Calculations on a C atom (bonded to H and 2 C; one of 3 alike) of intact adsorbed MgCp2 on Si₃N₄(0001) (β phase, NH₂: 6.0 nm⁻², NH: 6.0 nm⁻²) (adsorbed at an areal density of 0.67/nm²) with PBEsol ΔSCF on r2SCAN+rVV10 geometries (remark: its lab check passed, but had no case like this; partly dissociated, with a bond stretched by over 18%) yield a core-level C 1s binding energy (from the vacuum level of the adsorbate-free surface, calibrated to one measured line) of 287.64 eV.
Calculations on complex of one oxygen vacancy and 2 fluorine atoms near the a-HfO₂/a-InGaZn₄O₇ interface (within non-crystalline InGaZn₄O₇, 0.9 Å from interface no. 2) with HISS (remark: one site in one model; a nearby site is lower; a lower state of another sort isn't counted; a lower structure may be missing; not checked against measurements) yield a passivation reaction energy (negative if exothermic) exchanging atoms with F2 molecules (Fermi level at mid-gap of amorphous InGaZn4O7) of -7.52 eV and a passivation reaction energy (negative if exothermic) from 2 HF, releasing H2 (Fermi level at mid-gap of amorphous InGaZn4O7) of -1.44 eV.
With DFT-PBEsol, we obtain for the band of the bend of OH bonded to Si (the higher in wavenumber of 2 such; one mode per cell) at the reacting site before the step O-SiH2I* + H2O → O-SiH2(OH)* + HI (earlier: SiH2I2 binds at O-H and loses I as HI) on α-cristobalite SiO2(101) with 4.9 single silanols per nm² (1.6 nm² cell) (remark: not checked against measurements; rough, from few k-points) an infrared intensity (per cell, summed over both in-plane directions) of 13 km/mol.
Calculations on an O atom (bonded to 4 In; 3.03 Å from the defect) at an O vacancy holding two H (charge +2; as one H on metal and a hydroxyl; the missing O was bonded to 4 In; nearest metals In at 2.1 Å, In at 2.2 Å, In at 2.7 Å, In at 3.1 Å and In at 3.5 Å) in amorphous In-Zn oxide (In:Zn = 2:1) with DFT-r2SCAN (remark: not checked against measurements; a learned potential made the glass; without the cell's charged background, about 0.2 eV higher per unit of positive charge; with the core hole its sign may differ) yield an initial-state O 1s binding-energy shift (relative to its element's mean in the defect-free film) of 0.45 eV and an initial-state O 1s binding-energy shift (relative to the same atom without the defect) of -0.01 eV.
Calculations on (Zn, Hf)-codoped w-GaN with Zn on 25% and Hf on 25% of cation sites (zero stress, one Ga₂₄Zn₁₂Hf₁₂N₄₈ special quasirandom structure (SQS)) with DFT-HSE06 (remark: not checked against measurements) yield an electromechanical coupling kt² of 17.7 %.
Calculations on the aqueous equilibrium [Pd(H2O)4]²⁺ + NO3⁻ ⇌ [Pd(NO3)(H2O)3]⁺ + H2O (ligand, in any protonation state: nitrate) with ωB97M-V/SMD//B3LYP-D4 with 12 explicit outer waters (remark: this method missed its lab check; the method's mean absolute error on like measurements is 1.8 log units; a structure keeps a stray imaginary mode) yield a log10 of the binding constant at 25 °C of 1.0 and a standard Gibbs energy of reaction at 25 °C of -5.5 kJ/mol.
With rev-vdW-DF2, we obtain for Al/Ru-terminated RuAl(110) with one outermost Al atom replaced by O (oxygen relaxes away from the ideal site) (remark: this method missed its lab check on pure metals; metastable, as the impurity lies lower away from the site) a substitution energy (O taken from gaseous H2O minus H2, Al returned to solid Al) of 2.47 eV and a segregation energy (from the like site 4.2 Å deep, negative if this site is favored) of -2.08 eV.
Calculations on Sb on Si's site at the single Shockley stacking fault (4,2) on (0001) in SiC [P63mc] (6H polytype, Zhdanov numbers counted towards the Si face, charge +1) with PBEsol on r2SCAN geometries (remark: not checked against measurements) yield a segregation energy (on the site nearest the fault plane, negative if bound, from the side of the polar fault on which the guest's energy is lower) of 0.051 eV and a segregation energy (on the lowest site near the fault, negative if bound, from the side of the polar fault on which the guest's energy is lower) of 0.003 eV.
Calculations on an O atom (bonded to 2 Ga and 2 Zn; 3.70 Å from the defect) at interstitial H (charge +1; as a hydroxyl; nearest metals In at 2.3 Å, Zn at 2.4 Å, Zn at 2.4 Å, Ga at 2.7 Å and In at 2.8 Å) in amorphous InGaZnO4 (cooled at 3 K/ps) with DFT-r2SCAN (remark: such values missed their lab check; a learned potential made the glass; includes a lasting rearrangement of the glass) yield a quadrupole coupling C_Q of ¹⁷O of 5.99 MHz and a field-gradient asymmetry η of 0.40.
In the lab, Rh5Y (P6/mmm) shows a = 5.141, c = 4.294 Å. With RPBE, we obtain for Rh₅Y [P6/mmm] (remark: the lattice has imaginary phonons at 295 K in one or more functionals) a lattice constant a of 5.258 Å and a lattice constant c of 4.3511 Å.
With r2SCAN+rVV10, we obtain for methoxytrimethylsilane adsorbed on amorphous HfO₂ film surface with an areal OH density of 6.7/nm² (lateral cell area: 1.19 nm²) (remark: one patch of a glass that a learned potential made) a change in the cell's dipole moment on adsorption (positive if its positive end points outward) of 0.24 e Å, a zero-point correction to the adsorption energy of 0.06 eV and a harmonic entropy of adsorption (250 °C, 1 bar) of -204 J/(mol K).
Calculations on an O atom (bonded to 1 In and 2 Ga at 1.83 to 2.22 Å) in amorphous mixed oxide of indium, gallium and zinc in the atomic proportions 1:2:1 (pristine, quenched model 4) with r2SCAN with semicore states (remark: such values missed their lab check; a learned potential made the glass) yield a quadrupole coupling C_Q of ¹⁷O of 5.30 MHz.
With PBEsol on rescaled r2SCAN geometries, we obtain for a suspended 0.55 nm diameter [100]-oriented nanowire of aluminium (Al) [Fm3̄m] (6 atoms per unit cell) (remark: partly reconstructed from the ideal cut) a density of states at the Fermi level of 0.354 states/(eV atom).
Calculations on RuH₂(PF₃)₄ adsorbed on Ru(0001) already carrying 5.7 CO adsorbates per square nanometre (simulation cell of 1.59 nm² in the surface plane) with r2SCAN+rVV10//rev-vdW-DF2 (remark: the same calculation in rev-vdW-DF2 missed its lab check on clean surfaces; it may split as it lands) yield an adsorption energy (negative if bound) of -2.55 eV.
With r2SCAN-D4//ωB97X-D3(BJ), we obtain for SiFCl⁺ formation from gas-phase SiFClBr (e⁻ + SiFClBr → SiFCl⁺ + Br + 2e⁻) (remark: not checked against measurements) a thermochemical threshold energy at 0 K of 12.22 eV.
Calculations on an N atom (bonded to 2 H and C) of gaseous isopropylamine (iPrNH2) (free molecule) with r2SCAN+rVV10 yield a bond length N-H of 1.01 Å and a bond length N-C of 1.47 Å.
With rev-vdW-DF2, we obtain for star-C4 adsorbed on Si-terminated IrSi(011) (axes b < a < c) (star-C4: three bare carbon atoms around a fourth) a shortest bond from adsorbate C to surface Si of 1.86 Å, a shortest bond from adsorbate C to surface Ir of 1.97 Å and a longest C-C bond length within the adsorbate of 1.48 Å.
Calculations on one Cl2 molecule in amorphous Si4O5N2 (at one cell's lowest site, centred 2.55 Å from the nearest atom of the undisturbed glass, closest contact Cl to O 2.80 Å) with PBE0-D3(BJ) on r2SCAN+rVV10 geometries (remark: not checked against measurements; a learned potential made the glass; for the intact gas, which may also react with the glass) yield a solution energy (from the free gas, negative if bound) of 0.06 eV.
Calculations on an unsupported (2̄01) thin film of β-phase (C2/m) Ga₂O₃ with a thickness of 6 cation layers (indexed with a = 12.2 Å, b = 3.0 Å, c = 5.8 Å, (2×1) slab, each surface with 1 adsorbed H₂O per 45 Å²) with r2SCAN+rVV10 (remark: not checked against measurements) yield an energy relative to the bulk β (C2/m) phase and free H2O at 0 K of 164.7 meV per cation.
Calculations on SiF₃N(CH₃)₂* dissociation to N(CH₃)₂* and SiF₃* on the silicon-terminated (021) surface of C49-phase TiSi₂ (a < c < b setting) with RPBE//rev-vdW-DF2 (remark: DFT didn't follow the whole path; the reactant is unbound in this method, so this means little) yield an activation barrier from the adsorbed reactant of 1.30 eV.
With a collision-limit estimate on ωB97M(2)//PBE0-D3(BJ), we obtain for the gas-phase reaction WBr6 → WBr5 + Br (remark: not checked against measurements; spin-orbit coupling is treated only roughly) a log10 of an upper bound on the high-pressure rate constant in s⁻¹ (200 °C) of 3.2, a log10 of an upper bound on the high-pressure rate constant in s⁻¹ (300 °C) of 5.7 and a log10 of an upper bound on the high-pressure rate constant in s⁻¹ (400 °C) of 7.4.
With r2SCAN + Boltzmann transport, we obtain for Al₂Zn₂Ca [I4/mmm] (remark: this method missed its lab check) a phonon-limited resistivity at 373 K (along a) of 10.1 μΩ cm, a phonon-limited resistivity at 373 K (along c) of 13.7 μΩ cm and a phonon-limited resistivity at 373 K (averaged over directions) of 11.1 μΩ cm.
Calculations on gaseous InCl2(NC4H8) (name: dichloro(pyrrolidino)indium) with ωB97M-V//ωB97X-D3(BJ) yield a change in the anion's energy on relaxing from the neutral's geometry of -1.38 eV.
Calculations on Co(CH₂CHCH₂)_ad on the CoSi(100) facet terminated by both Co and Si and already bearing SiCl at a surface density of 8.5 nm⁻² (simulation cell of 1.17 nm² in the surface plane) with RPBE//rev-vdW-DF2 (remark: the same calculation in rev-vdW-DF2 missed its lab check on clean surfaces; the search may have missed a lower arrangement of the layer) yield a formation energy (against Co(s), CH4(g) and H2(g)) of 5.14 eV and a change in adsorption energy from the clean surface (positive if weaker) of 1.80 eV.
Calculations on an adlayer of RuCp on Ru/Si-terminated CsCl-type RuSi(110) (0.97 nm² cell) with rev-vdW-DF2 (remark: lies above a mixture of thinner and denser layers in rev-vdW-DF2) yield a work function (2.1 per nm²) of 3.88 eV and a mean Bader charge per adsorbate (2.1 per nm²) of -0.16 e.
Calculations on Al_La-V_La pair in LaAl₂ [Fd3̄m] with DFT-PBEsol (remark: the same calculation in r2SCAN missed its lab check on diffusion in compounds) yield a migration barrier of 1.26 eV and an activation energy of diffusion, formation plus migration (stoichiometric crystal at 300 °C) of 4.23 eV.
With transition-state theory on rev-vdW-DF2//r2SCAN+rVV10, we obtain for MoF6 adsorbed on a full inhibitor layer of acetic acid (bound by AcOH + OH* → C2H3O2* + H2O; 5.4 per nm²) on amorphous Al₂O₃ film surface with an areal OH density of 7.2/nm² (at a gas pressure of 10 Pa, in a 1.11 nm² simulation cell) (remark: not checked against measurements; one patch of a glass that a learned potential made; the reference layer relaxed to a lower form; the slab has a lower form; with estimated vibrations) a log10 of the equilibrium fractional coverage by the intact molecule, ignoring reactions (400 °C) of -12.9.
With transition-state theory on RPBE, we obtain for a single Ru adatom on one layer of pseudomorphic Ni on Co(0001) (remark: not checked against measurements; the added element's arrangement is assumed) a rate per path of hopping in the easiest direction (25 °C) of 2.4e+10 s⁻¹ and a rate per path of hopping in the easiest direction (100 °C) of 5.9e+10 s⁻¹.
With PBEsol (partly with r2SCAN force constants) + T-matrix and Boltzmann transport, we obtain for a germanium-on-gallium substitution (Ge(Ga)) in zincblende gallium(III) antimonide [F4̄3m] (1×10²⁰ cm⁻³ of defects in the +1 charge state, neglecting phonon-carrier scattering) (remark: the same calculation in r2SCAN missed its lab check on dopants that give free carriers; the change in the bonds probably reaches beyond the atoms calculated; the host's gap nearly or wholly closes in this functional) a lattice thermal conductivity at 300 K (with only the defect's mass change) of 29.9 W/(m K).
With r2SCAN ΔSCF on r2SCAN+rVV10 geometries, we obtain for a B atom (bonded to 4 H and B; 2.5 Å above the adsorbate-free surface's top heavy atom) of intact adsorbed B2H6 on Mo(110), with half a layer of O in threefold hollows (2×1) (coverage 0.89 per nm²) (remark: not checked against measurements; at best metastable, as a reacted form is lower) a core-level B 1s binding-energy shift (relative to B bonded to 4 H and B in gaseous B2H6, after adding the adsorbate-free surface's work function) of -1.82 eV, an initial-state part of the B 1s shift (relative to B bonded to 4 H and B in gaseous B2H6, after adding the adsorbate-free surface's work function) of 0.91 eV and a final-state (screening) part of the B 1s shift (relative to B bonded to 4 H and B in gaseous B2H6, after adding the adsorbate-free surface's work function) of -2.73 eV.
With DFT (LDA), we obtain for wurtzite-structure AlN with 33.3% of its cation sites occupied by Y (film orientation (0001), -3% biaxial strain, Al₃₂Y₁₆N₄₈ simulation cell, one quasi-random structure) (remark: not checked against measurements) a longitudinal sound speed along c at open circuit of 8.27 km/s.
Calculations on an O atom (bonded to 3 In and 1 Zn; 2.81 Å from the defect) at an O vacancy (charge +2; the missing O was bonded to 4 In; nearest metals In at 2.3 Å, In at 2.4 Å, In at 2.5 Å, In at 2.6 Å and In at 3.6 Å) in amorphous mixed oxide of indium, gallium and zinc in the atomic proportions 3:1:1 with LAK on r2SCAN geometries (remark: such values missed their lab check; a learned potential made the glass) yield a quadrupole coupling C_Q of ¹⁷O of 4.25 MHz.